{"compound": "reaction Ru(dmpd)2* + H* → Ru(dmpd)* + Hdmpd* on Ru(0001) precovered with 5.0 H per nm²", "system": "1.59 nm² cell, Hdmpd: 2,4-dimethyl-1,3-pentadiene, dmpd: 2,4-dimethylpentadienyl", "method": "r2SCAN+rVV10//rev-vdW-DF2", "remark": "the same calculation in rev-vdW-DF2 missed its lab check on clean surfaces' barriers; the search may have missed a lower arrangement of the layer; the clean surface's value is doubtful; the clean surface was searched harder than the layer; only an estimate, as no saddle converged; the clean surface's cell may differ in width", "ΔΔE_TS (covered − clean, each vs. gas phase) [eV]": 0.28}